Formula	Space group	measured	Functional	Remark	Energy of formation [eV per atom]
rhombohedral tin dioxide	#155	SnO2 (rutile, P42/mnm): formation enthalpy -138.8 kcal/mol	PBEsol+D3(BJ)	-	-1.31
monoclinic TaZrS₄	#10	-	r²SCAN+D3(BJ)	-	-1.53
cubic LiAg₂Sn	#221	-	r²SCAN	-	-0.12
Mn2Tl2O5	Cmc21	-	PBE+U	-	-1.40
Ba2ZrHfO6	P4/mmm	-	SevenNet-l3i5 (machine-learned potential)	-	-3.31
cinnabar-phase HgSe	P3121	HgSe (F-43m): formation enthalpy -10.4 kcal/mol (298 K)	GGA-PBEsol	-	-0.11
TiCuSn	P63mc	-	GGA-PBE	-	-0.17
tetragonal Sn₂TiSiO₈	#119	-	SevenNet-l3i5 (machine-learned potential)	-	-2.09
monoclinic ScYO₃	#12	-	GGA-PBEsol	-	-3.57
trigonal Tl₄Ga₄S₃Se₅	#156	-	r²SCAN+D3(BJ)	doubtful: it includes the strain energy of another functional's geometry	-0.43
HfZr2N3	P-3m1	-	PET-OMat-S (machine-learned potential)	-	-1.82
orthorhombic BaV₆O₁₆	#38	-	PBE+U	-	-2.33
monoclinic HfNb₂MoN₄	#10	-	PW91	doubtful: it includes the strain energy of another functional's geometry	-0.97
orthorhombic BaCaAl₈	#65	-	MACE-MPA-0 (machine-learned potential)	-	-0.21
orthorhombic tungsten trisulfide	#74	-	GGA-PBE	doubtful: it includes the strain energy of another functional's geometry	-0.22
SnSi3	R3	-	DFT-LDA	doubtful: it includes the strain energy of another functional's geometry	0.11